{"compound": "IrPdGe2", "space_group": "Pmn21", "system": "(100) surface, 7.3 Å film", "method": "r2SCAN+SOC", "electronic DOS in a window of about ±0.2 eV centered on the Fermi energy [states/eV per atom]": 0.480}
{"compound": "AsLaORh(100) slab", "space_group": "P4/nmm, No. 129", "system": "4.1 Å thin film", "method": "AM05", "electronic DOS in a window of about ±0.2 eV centered on the Fermi energy [states/eV per atom]": 0.887}
{"compound": "InMg₂N", "space_group": "P6₃/mmc, No. 194", "method": "MS-B86bl", "electronic DOS in a window of about ±0.2 eV centered on the Fermi energy [states/eV per atom]": 0.265}
{"compound": "C₂MoTaV(11-20) slab", "space_group": "R3m, No. 160", "system": "4.5 Å thin film", "method": "HISS+SOC", "electronic DOS in a window of about ±0.2 eV centered on the Fermi energy [states/eV per atom]": 0.290}
{"compound": "ordered Ta₀.₈₇₅Nb₀.₁₂₅(100) slab", "space_group": "I4/mmm, No. 139", "system": "11.6 Å thin film", "method": "r2SCAN", "electronic DOS in a window of about ±0.2 eV centered on the Fermi energy [states/eV per atom]": 1.287}
{"compound": "Rh₅Ta₄", "system": "(100) surface slab, ~8 Å thick ({110} of the parent cubic lattice), outermost Rh replaced by Cu", "method": "r2SCAN", "electronic DOS in a window of about ±0.2 eV centered on the Fermi energy [states/eV per atom]": 0.701}
{"compound": "AlGe₂La(001) slab", "space_group": "Cmcm, No. 63", "system": "11.8 Å thin film", "method": "HSE06", "electronic DOS in a window of about ±0.2 eV centered on the Fermi energy [states/eV per atom]": 0.356}
{"compound": "Al₂CaZn₄(101) slab", "space_group": "I4/mmm, No. 139", "system": "12.3 Å thin film", "method": "optB88-vdW", "remark": "doubtful", "electronic DOS in a window of about ±0.2 eV centered on the Fermi energy [states/eV per atom]": 0.450}
{"compound": "AgAl₃Ni(11-20) slab", "space_group": "R3m, No. 160", "system": "5.7 Å thin film", "method": "BEEF-vdW", "electronic DOS in a window of about ±0.2 eV centered on the Fermi energy [states/eV per atom]": 0.635}
{"compound": "CuSn₄(100) slab", "space_group": "P4/nbm, No. 125", "system": "6.3 Å thin film", "method": "PBEsol", "remark": "doubtful", "electronic DOS in a window of about ±0.2 eV centered on the Fermi energy [states/eV per atom]": 0.417}
{"compound": "Nb5S2", "space_group": "I4/mmm", "system": "(110) surface, 9.5 Å film", "method": "r2SCAN", "electronic DOS in a window of about ±0.2 eV centered on the Fermi energy [states/eV per atom]": 0.688}
{"compound": "Rh₃Ti", "system": "(111) surface slab, approx. thickness 13 Å, Ir instead of the outermost Rh", "method": "r2SCAN", "electronic DOS in a window of about ±0.2 eV centered on the Fermi energy [states/eV per atom]": 0.949}
{"compound": "ScAgSn", "space_group": "P-6m2", "method": "WC", "electronic DOS in a window of about ±0.2 eV centered on the Fermi energy [states/eV per atom]": 0.572, "average Fermi velocity [10⁵ m/s]": 4.605}
{"compound": "Al₄Ni₃Pt(100) slab", "space_group": "I4/mmm, No. 139", "system": "10.3 Å thin film", "method": "r2SCAN", "electronic DOS in a window of about ±0.2 eV centered on the Fermi energy [states/eV per atom]": 0.494}
{"compound": "IrSi₂Ti₂(100) slab", "space_group": "P4/mbm, No. 127", "system": "12.2 Å thin film", "method": "N12", "electronic DOS in a window of about ±0.2 eV centered on the Fermi energy [states/eV per atom]": 0.582}
{"compound": "AgInZr₂", "space_group": "P4/mmm, No. 123", "method": "PBEsol", "electronic DOS in a window of about ±0.2 eV centered on the Fermi energy [states/eV per atom]": 0.762, "average Fermi velocity [10⁵ m/s]": 4.020, "Voigt–Reuss–Hill shear modulus [GPa]": 46.02, "Hill Young's modulus E_H [GPa]": 121.4, "C11 [GPa]": 149.1, "C12 [GPa]": 81.85}